Computed values

Within r2SCAN+rVV10 with HSE06 band edges, a MoₓW₁₋ₓS₂ (x = 0.5)/SnSb₂Te₄ heterobilayer is found to have a conduction band offset ΔE_c (positive if lower in the bottom layer) of 0.463 eV.

a Sb₂Te₂Se/Bi₂Te₃ heterobilayer was studied in r2SCAN+rVV10 with HSE06 band edges, where its conduction band offset ΔE_c (positive if lower in the bottom layer) equals 0.603 eV.

MgBr2 on PtSeS was studied in r2SCAN+rVV10 with HSE06 band edges, where its conduction band offset ΔE_c (positive if lower in the bottom layer) equals 2.46 eV.

SnSe2 on WSeS was studied in r2SCAN+rVV10 with HSE06 band edges, where its conduction band offset ΔE_c (positive if lower in the bottom layer) equals -1.05 eV.

ZnPS3 on InSe was studied in r2SCAN+rVV10 with HSE06 band edges, where its conduction band offset ΔE_c (positive if lower in the bottom layer) equals 0.737 eV.

a HfSSe/WS₂ heterobilayer was studied in r2SCAN+rVV10 with HSE06 band edges, where its conduction band offset ΔE_c (positive if lower in the bottom layer) equals -0.973 eV.

Within r2SCAN+rVV10 with HSE06 band edges, a GaS/WSi₂N₄ heterobilayer is found to have a conduction band offset ΔE_c (positive if lower in the bottom layer) of -0.559 eV.

Within r2SCAN+rVV10 with HSE06 band edges, WS2 on SnSb2Te4 is found to have a conduction band offset ΔE_c (positive if lower in the bottom layer) of 0.650 eV.

Mo0.25W0.75S2 on HfS2 was studied in r2SCAN+rVV10 with HSE06 band edges, where its conduction band offset ΔE_c (positive if lower in the bottom layer) equals 0.933 eV.

a MoₓW₁₋ₓSe₂ (x = 0.5)/WTe₂ heterobilayer was studied in r2SCAN+rVV10 with HSE06 band edges, where its conduction band offset ΔE_c (positive if lower in the bottom layer) equals -0.0793 eV.

a PtTeSe/MoSSe heterobilayer was studied in r2SCAN+rVV10 with HSE06 band edges, where its conduction band offset ΔE_c (positive if lower in the bottom layer) equals -0.804 eV.

Within r2SCAN+rVV10 with HSE06 band edges, a PtTe₂/PtSTe heterobilayer is found to have a conduction band offset ΔE_c (positive if lower in the bottom layer) of -0.0766 eV.

Within r2SCAN+rVV10 with HSE06 band edges, a HfNCl/CdI₂ heterobilayer is found to have a conduction band offset ΔE_c (positive if lower in the bottom layer) of -0.570 eV.

a LaOCl/MoS₂ heterobilayer was studied in r2SCAN+rVV10 with HSE06 band edges, where its conduction band offset ΔE_c (positive if lower in the bottom layer) equals 2.00 eV.

BiOCl on MoSSe was studied in r2SCAN+rVV10 with HSE06 band edges, where its conduction band offset ΔE_c (positive if lower in the bottom layer) equals -1.08 eV.

LaOI on MoTe2 was studied in r2SCAN+rVV10 with HSE06 band edges, where its conduction band offset ΔE_c (positive if lower in the bottom layer) equals 1.20 eV.

a Bi₂Te₂S/HfS₂ heterobilayer was studied in r2SCAN+rVV10 with HSE06 band edges, where its conduction band offset ΔE_c (positive if lower in the bottom layer) equals -0.104 eV.

a MoTeSe/ZrS₂ heterobilayer was studied in r2SCAN+rVV10 with HSE06 band edges, where its conduction band offset ΔE_c (positive if lower in the bottom layer) equals 0.748 eV.

Within r2SCAN+rVV10 with HSE06 band edges, a SnS/HfSe₃ heterobilayer (remark: unreliable, as it has next to no gap) is found to have a conduction band offset ΔE_c (positive if lower in the bottom layer) of 1.54 eV.

Within r2SCAN+rVV10 with HSE06 band edges, an YOBr/GeSe heterobilayer is found to have a conduction band offset ΔE_c (positive if lower in the bottom layer) of 0.991 eV.

a GeH/InSe heterobilayer was studied in r2SCAN+rVV10 with HSE06 band edges, where its conduction band offset ΔE_c (positive if lower in the bottom layer) equals 0.913 eV.

Within r2SCAN+rVV10 with HSE06 band edges, Bi2Te3 on ZrNCl is found to have a conduction band offset ΔE_c (positive if lower in the bottom layer) of -0.463 eV.

Within r2SCAN+rVV10 with HSE06 band edges, a CaFI/MoₓW₁₋ₓSe₂ (x = 0.25) heterobilayer is found to have a conduction band offset ΔE_c (positive if lower in the bottom layer) of 1.80 eV.

a WS₂/BiITe heterobilayer was studied in r2SCAN+rVV10 with HSE06 band edges, where its conduction band offset ΔE_c (positive if lower in the bottom layer) equals 0.816 eV.